Simulation summary

O-doped wurtzite Al₀.₇₅Sc₀.₂₅N with O on 12.5% of anion sites and charge-compensating vacancies on 4.17% of cation sites, cell relaxed to zero stress, single Al₃₄Sc₁₂N₄₂O₆ SQS, all units switched together via the layered hexagonal phase by r²SCAN+rVV10 (remark: this method missed its lab check; real films switch at far lower fields) => ideal coercive field from the steepest point of the switching energy profile, forward 19.1 MV/cm, ideal coercive field from the steepest point of the switching energy profile, backward 15.7 MV/cm
gaseous BFBr⁺, singlet, cation of: bromofluoroboron by ωB97X-D3(BJ) => energy of zero-point vibrations 0.193 eV
amorphous SiO2 with 4.1 OH per nm², reaction O-H* + Hf(NEtMe)4 → O-Hf(NEtMe)3* + HNEtMe (Hf(NEtMe)4 = tetrakis(ethylmethylamido)hafnium) at a full inhibitor layer of (dimethylamino)trimethylsilane (bound by SiMe3(NMe2) + H* → SiC3H9* + C2H7N; 2.8 per nm²), 1.45 nm² cell by rev-vdW-DF2//r²SCAN+rVV10 (remark: not checked against measurements; one patch of a glass that a learned potential made; the slab has a lower form) => adsorbed-product state energy with respect to the isolated reactants 1.07 eV
O atom elimination from Ti(O)H upon gas-phase electron capture to leave the TiH⁻ anion by r²SCAN-D4//ωB97X-D3(BJ) (remark: not checked against measurements) => thermodynamic threshold energy at 0 K 6.50 eV
ZnInGaO4 in R3m, Si on Zn's site, ordered model, charge +2, no free-carrier scattering, 1e20 defects/cm³, averaged over directions by PBEsol (partly with r²SCAN force constants) + T-matrix and Boltzmann transport (remark: the same calculation in r2SCAN missed its lab check on dopants that give free carriers; the defect's scattering is probably a little low; the real, disordered material conducts heat much less well) => lattice thermal conductivity κL at 300 K including only the force-constant perturbation of the defect 17.5 W/(m·K)
the Σ5 (210)[001] symmetric tilt grain boundary in bcc Mo by DFT (PBEsol) (remark: the same calculation in r2SCAN missed its lab check) => grain-boundary energy, γGB 2.093 J m⁻²
a-InGaO (In:Ga = 1:2), O atom (bonded to 1 In and 2 Ga; 3.19 Å from the defect) at interstitial H (charge -1; as H on metal; nearest metals In at 1.8 Å, Ga at 2.1 Å, Ga at 3.1 Å, Ga at 3.4 Å and Ga at 3.7 Å) by r2SCAN meta-GGA (remark: such values missed their lab check; a learned potential made the glass; usually not the lowest form at this charge) => C_Q (e²qQ/h) of ¹⁷O 5.43 MHz, ηQ 0.82
cubic metallic rhodium in Fm-3m, (223) surface plane, vicinal to (111), no surface reconstruction by r²SCAN+rVV10 on rescaled PBEsol geometries (remark: not checked against measurements; run without spin, though a magnetic state lies lower) => surface formation energy 2.87 J m⁻²
clean (110) surface of copper, etch step SF6(g) → 2 F (each on 2 Cu) + SF4 (on 1 Cu), where the SF4 is held only through its F, with no bond from its S to the surface (SF6 breaking its S-F bond), surface unit cell of 1.08 nm² by r²SCAN+rVV10 (remark: not checked against measurements) => adsorption energy E_ads prior to reaction, with negative values for exothermic adsorption -0.28 eV, reaction energy referenced to the separated reactants -3.18 eV
amorphous phase of In-Ga-Zn-O with 1:1:2 cation stoichiometry, Zn atom (neighbours O at 1.97, 1.98, 2.01 and 2.01 Å; nearest metal Zn at 2.87 Å; 5.08 Å from the defect) at an O vacancy (charge +1; the missing O was bonded to 2 Ga and 1 Zn; nearest metals Ga at 1.9 Å, Zn at 2.6 Å, Ga at 2.9 Å, Zn at 3.1 Å and Zn at 3.2 Å) by r2SCAN meta-GGA (remark: not checked against measurements; a learned potential made the glass; the isotropic part lacks core polarization; this form is never the stable one in HSE06) => A_iso(⁶⁷Zn) 20.4 MHz, principal ⁶⁷Zn HFCC (smallest in magnitude) 19.4 MHz, ⁶⁷Zn hyperfine tensor eigenvalue of second-largest magnitude 19.7 MHz, largest-magnitude ⁶⁷Zn A-tensor principal component 22.1 MHz
AlN(0001) with 1.0 × 10¹⁴ HF/cm² adsorbed on an initial termination of 75% Al–NH₂ and 25% Al–NH₃, surface unit cell of 1.00 nm² by HSE06//r²SCAN+rVV10 (remark: the polar slab has an unscreened field) => ΔE_vac vs. the unmodified surface (referenced to the potential deep in the slab) 0.04 eV
interstitial Cu at the Σ5 (210)[001] symmetric tilt grain boundary in diamond-cubic Si, q = +1, boundary area per solute 0.99 nm² by DFT (PBEsol) (remark: not checked against measurements; no finite-size charge correction) => min E_seg vs. interstitial solute in bulk Si (E_seg < 0: segregation favored) -0.42 eV
clean tungsten (110) surface, reaction MoO2Cl2 → MoO2Cl* + Cl* at a full inhibitor layer of butanethiol (bound by BuSH → C4H9* + S* + ½ H2; 2.7 per nm²), 10 Pa gas pressure, 1.48 nm² cell by transition-state theory on r²SCAN+rVV10 (remark: not checked against measurements; from a constrained structure, not a true saddle; the adsorbed precursor is ionized, so this holds only at about one per cell; the inhibitors move aside, over an unknown barrier; the top may be a constrained point on the way into the layer; with estimated vibrations) => log10 of the net rate per site in s⁻¹ at 250 °C, for this reaction in the absence of competing ones -0.3, log10 of the net rate per site in s⁻¹ at 400 °C, for this reaction in the absence of competing ones -0.4, log10 of the net rate per site in s⁻¹ at 550 °C, for this reaction in the absence of competing ones -0.7
the gas-phase reaction TaEt5 + NH3 → TaEt4(NH2) + C2H6 by transition-state theory on CCSD(T)//PBE0-D3(BJ) (remark: not checked against measurements; the barrier from the reactants' complex may be much higher) => common logarithm of the pseudo-unimolecular rate constant in s⁻¹ at 200 °C with the co-reactant at 100 Pa -2.3, common logarithm of the pseudo-unimolecular rate constant in s⁻¹ at 300 °C with the co-reactant at 100 Pa -1.5, common logarithm of the pseudo-unimolecular rate constant in s⁻¹ at 400 °C with the co-reactant at 100 Pa -0.9
a-Si₃N₄ with 4.3 NH₂/nm² and 4.3 NH/nm², reaction Ru(chd)(CO)3 → Ru(chd)(CO)2* + CO (Ru(chd)(CO)3 = tricarbonyl(1,3-cyclohexadiene)ruthenium) at a full inhibitor layer of acetylacetone (enol) (bound by Hacac + NH2* → C5H7O2* + NH3; 3.4 per nm²), less one molecule per cell,, 1.16 nm² surface unit cell by rev-vdW-DF2//r²SCAN+rVV10 (remark: not checked against measurements; a lower path may exist; from a constrained structure, not a true saddle; its edge-sharing tetrahedra may be unusually reactive; one patch of a glass that a learned potential made; the slab has a lower form) => transition-state energy relative to the separated reactants 1.79 eV, ETS − EIS, with the adsorbed state as initial state (IS) 2.47 eV, shift of the transition-state energy by the inhibitor, inhibited less uninhibited surface, each at its best site 0.90 eV
the gas-phase oxidative addition Ir(acac)(CO)2 + SiH4 → IrH(SiH3)(acac)(CO)2, acac: acetylacetonate by ωB97M-V//ωB97X-D3(BJ) (remark: this method missed its lab check on transition metals' reaction enthalpies) => ΔH_rxn at 298 K -36.0 kJ mol⁻¹, ΔGr at 1 bar and 100 °C 12.0 kJ mol⁻¹, ΔGr at 1 bar and 200 °C 25.5 kJ mol⁻¹, ΔGr at 1 bar and 300 °C 39.0 kJ mol⁻¹, ΔGr at 1 bar and 400 °C 52.3 kJ mol⁻¹
tetragonal (P42/nmc) HfO2 with Ce on 6.25% of the cation sites, clamped to the polar phase's (001) plane at -3% biaxial strain, in its own lowest orientation, one quasi-random Hf30Ce2O64 cell by HSE06 on r²SCAN+rVV10 geometries (remark: not checked against measurements) => highest occupied state relative to that of the polar Pca2_1 film (anion alignment) -0.12 eV, anion-aligned conduction band edge, with the polar Pca21 film's conduction band edge as zero -0.01 eV
lone Rh atom on a substrate-free pristine 1T-ZrS₂ single layer by r²SCAN+rVV10 (remark: this method missed its lab check) => maximum binding energy over all sites, relative to the free atom (positive = bound) 4.52 eV, energy at the most stable site relative to bulk Rh 1.26 eV
single adsorbed N atom on Si-terminated IrSi(011), cell axes ordered b < a < c by rev-vdW-DF2 (remark: this method missed its lab check) => ΔEf [NH₃(g)/H₂(g) reference] 1.55 eV
4H-carborundum, carbon self-interstitial, spin-polarized, total moment 0 μB at charge state +2 and 1 μB at charge state +1 by HSE06 hybrid DFT (remark: such values missed their lab check) => lattice relaxation energy in charge state +2, starting from the relaxed structure of charge state +1 0.54 eV, Huang–Rhys factor in charge state +2, starting from the geometry of charge state +1 8.5, effective phonon energy at charge +2, +2/+1 configuration coordinate 58 meV, lattice relaxation energy in charge state +1, starting from the relaxed structure of charge state +2 0.53 eV, Huang–Rhys factor in charge state +1, starting from the geometry of charge state +2 8.0, effective phonon energy at charge +1, +2/+1 configuration coordinate 60 meV
amorphous phase of In-Ga-Zn-O with 2:3:1 cation stoichiometry, Zn atom (bonded to 4 O; 3.82 Å from the defect) at an O vacancy (charge +2; the missing O was bonded to 1 In and 2 Ga; nearest metals Ga at 2.2 Å, In at 2.3 Å, Ga at 2.4 Å, Ga at 3.4 Å and Zn at 3.5 Å) by LAK on r²SCAN geometries (remark: such values missed their lab check; a learned potential made the glass) => C_Q (e²qQ/h) of ⁶⁷Zn 13.3 MHz
C–I bond scission of adsorbed CI to C* and I* on Ru(0001) by optB88-vdW//rev-vdW-DF2 (remark: the same calculation in rev-vdW-DF2 missed its lab check; no saddle was found on the path) => barrier along the proposed path, relative to the adsorbed reactant 0.00 eV
rhombohedral Rh9 Si5 Y4 in R-3m, crystal structure from r2SCAN by r²SCAN + Boltzmann transport with a constant relaxation time (remark: this method missed its lab check on Hall coefficients for a constant mean free path; so anisotropic that a polycrystal's value can lie far from the mean) => 295 K ordinary Hall coeff. (low field, B along a, − for electrons, + for holes) 4.04 ×10⁻¹⁰ m³/C, ordinary Hall coefficient R0 in the low-field limit (T = 295 K, H ∥ c, negative for electrons) 8.12 ×10⁻¹⁰ m³/C, orientationally averaged weak-field ordinary Hall coefficient at 295 K 5.40 ×10⁻¹⁰ m³/C
gas-phase reaction Al(CH2CHCH2)(CH3)2 → Al(CH3) + CH3CH2CHCH2 by ωB97M-V//PBE0-D3(BJ) (remark: this method missed its lab check on main-group barriers) => enthalpy of activation at 298 K for a single step 246.4 kJ mol⁻¹